Calculated properties

| Formula | Symmetry | System | Theory | Remark | Result |
|---|---|---|---|---|---|
| Ca4As2ClI | R-3m | - | DFT (r2SCAN) | - | formation energy -1.81 eV per atom |
| CsSrP | P4/nmm, tetragonal | - | DFT (PBEsol) | - | mean electron effective mass 0.25 electron masses |
| BaZrO3 | I4/mcm | +4.5% shear strain between [100] and [001] | DFT (r2SCAN) | - | onset of strong absorption (10 per μm) 4.534 eV; reflectance at 589 nm 13.68 %; refractive index at 589 nm 2.174; extinction coefficient at 589 nm 0.000; refractive index at 193 nm 2.662; extinction coefficient at 193 nm 1.020 |
| WMo3S7Te | Pm | - | hybrid DFT (HSE06) | - | calculated band gap 1.07 eV |
| Pd₃NiSn₂Sb₆ | R3̄, rhombohedral | - | BEEF-vdW | - | density of states within about 0.4 eV of the Fermi level 0.465 states/eV per atom |
| ZrV₂O₆ | Cm, monoclinic | ↑↑↓ | DFT (PBEsol) | - | mean distance to the nearest neighbour 1.855 Å |
| In₂B₃N₄As | Imm2, orthorhombic | (001)-plane biaxial strain: +1.5% | r2SCAN+D3(BJ) | - | longest distance from In to its first shell of neighbours 2.228 Å; strain normal to the (001) plane -0.968 % |
| C₂₆H₂₆F₂N₂S₃ | P1̄, triclinic | - | TM | - | calculated band gap 1.10 eV |
| PbBi2S4 | R-3m | -1% biaxial strain in the (0001) plane | DFT (r2SCAN) | - | calculated band gap 1.14 eV |
| CuInI4 | C2/m | - | r2SCAN+D3(BJ) | - | volume 33.5 Å³ per atom |
| Sr2Cu2MgO2Se2 | I4/mmm | - | DFT (r2SCAN) | - | volume 16.8 Å³ per atom |
| MnFe2PdPt2 | P4mm | - | PBEsol+SOC | not the ground state | density of states within about 0.2 eV of the Fermi level 0.713 states/eV per atom; largest spin moment on one atom 3.710 μB; largest orbital moment on one atom, in size 0.066 μB |